Simulation summary

GaTeS₃ (P2₁/c, monoclinic); r2SCAN+rVV10; energy offset between the first and second valence bands: 0.00 eV
ordered Rb₀.₅K₀.₅BH₄ (R-3m, rhombohedral); DFT-r2SCAN; energy offset between the first and second valence bands: 0.00 eV
PtC8H12S4 (P-1); r2SCAN+rVV10; energy offset between the first and second valence bands: 1.04 eV
SrTaO₂N (Cc, monoclinic); DFT-r2SCAN; energy offset between the first and second valence bands: 0.00 eV
C₁₈H₈O₂S₂ (P2₁/c, monoclinic); r2SCAN+rVV10; energy offset between the first and second valence bands: 0.00 eV
CaHg₂CdF₈ (calcium mercury cadmium fluoride) (I-4m2, tetragonal); DFT-r2SCAN; energy offset between the first and second valence bands: 0.09 eV
CsInIBr (Pm, monoclinic); r2SCAN+rVV10; energy offset between the first and second valence bands: 1.49 eV
Rb₃AlCl₆ (rubidium aluminum chloride) (P2₁/c, monoclinic); r2SCAN+rVV10; energy offset between the first and second valence bands: 0.00 eV